Calculated properties

O1-nickel dioxide (P$\bar{3}$m1), -1.6% uniaxial strain along [1-100] by HSE06+D3 (remark: doubtful: two programs disagree under rVV10) => c-axis lattice parameter 4.618 Å
BiNa$_{3}$S$_{4}$ (I$\bar{4}$3m), on the lattice of Na3SbS4 by r2SCAN+D4 => calculated band gap E$_{g}$ 1.05 eV
Ti3Mg2 (R-3m) by EAM (force field) => VRH shear modulus G 21.49 GPa, polycrystalline Young's modulus (Hill) 60.46 GPa, second-order elastic constant C$_{11}$ 171.3 GPa, second-order elastic constant C$_{12}$ 85.81 GPa, second-order elastic constant C$_{13}$ 63.36 GPa, second-order elastic constant C$_{33}$ 206.6 GPa
CN$_{2}$VW$_{2}$ (C2) by DFT-HSE06 => enthalpy of formation -0.56 eV per atom
stannite Cu$_{2}$HgSe$_{4}$Sn by HISS => calculated band gap E$_{g}$ 0.80 eV [observed: band gap = 0.17 eV (stannite, 300 K, direct)]
ScSiY (P4/nmm) by DFT-PBEsol => bulk modulus K 80 GPa
FeNi$_{3}$S$_{4}$ (P$\bar{4}$3m) by DFT-PBEsol => magnetization M 0.06 μ_B/atom
Hf$_{2}$O$_{8}$SiZr (I$\bar{4}$) by DFT-r2SCAN => mean electronic dielectric constant ε$_{∞}$ 4.439, directionally averaged long-wavelength refractive index 2.107, n$_{e}$ − n$_{o}$ -0.068
CaLa$_{2}$Te$_{3}$ (P$\bar{3}$m1) by DFT-HSE06 => lowest zone-centre optic mode frequency (negative when imaginary) 71.76 cm⁻¹
LaYO4 (P1), +3% biaxial strain in the (010) plane by DFT-PBEsol => volume per atom 14.4 Å³ per atom
As$_{2}$NbTa (Pc) by DFT-HSE06 => volume per atom 17.2 Å³ per atom
Cl$_{8}$HfTh (I$\bar{4}$m2) by DFT-r2SCAN => lowest zone-centre optic mode frequency (negative when imaginary) 33.26 cm⁻¹
GeNa$_{2}$PbSe$_{4}$ (Cm) by DFT-r2SCAN => calculated lowest direct band-gap energy E$_{dir}$ 1.884 eV
Mg3Sc3Rh2 (P-62m) by DFT (LDA) => volume per atom 18.8 Å³ per atom
Cl$_{6}$GeK$_{2}$Zn (R3), +3% biaxial strain in the (10-10) plane by DFT-HSE06 => calculated lowest direct band-gap energy E$_{dir}$ 4.923 eV, strain energy 1.978 meV per atom, mean in-plane stress (negative in compression) 0.312 GPa
Al$_{2}$CaMgPt$_{2}$ (P$\bar{3}$m1) by DFT-r2SCAN => density of electronic states g(E) within roughly 0.2 eV on either side of the Fermi level 0.376 states/eV per atom, free-carrier plasma energy averaged over all directions 5.845 eV, in-plane Drude plasma frequency 6.515 eV, intraband plasma frequency ω$_{p}$ (E ∥ c) 4.196 eV, orientation-averaged ρλ product 11.99 10⁻¹⁶ Ω m², resistivity–mean free path product in the basal plane 10.26 10⁻¹⁶ Ω m²
NiPtY (Imma) by DFT-HSE06 => lowest zone-centre optic mode frequency (negative when imaginary) 60.59 cm⁻¹
AuSrZn$_{3}$ (Fmm2) by optPBE-vdW => density of electronic states g(E) within roughly 0.4 eV on either side of the Fermi level 0.494 states/eV per atom
Cu2CdHfSe2Te2 (Fmm2), -0.5% biaxial strain in the (001) plane by DFT-r2SCAN => lowest zone-centre optic mode frequency (negative when imaginary) 40.79 cm⁻¹
Cu$_{3}$Ni (Pmmm) by DFT-PBEsol => lowest zone-centre optic mode frequency (negative when imaginary) 135.9 cm⁻¹
AuMgPdY (F$\bar{4}$3m) by DFT-HSE06 => density of electronic states g(E) within roughly 0.2 eV on either side of the Fermi level 0.480 states/eV per atom, ⟨v$_{F}$⟩ 8.386 10⁵ m/s
NbO$_{6}$ScSr$_{2}$ (Fm$\bar{3}$m) by DFT (LDA) (remark: doubtful: it includes the strain energy of another functional's geometry) => enthalpy of formation -3.63 eV per atom
BeCdHgTe3 (Cm) by PBEsol+D3 => calculated lowest direct band-gap energy E$_{dir}$ 0.606 eV
Nb2TiNi (P4mm) by mBEEF => volume per atom 15.6 Å³ per atom